First-principles data

formula & symmetry & case & theory & electron work function [eV] \\
\hline
monoclinic Hf8C2O & C2/m, #12 & (100)-oriented surface & r²SCAN & 3.66 \\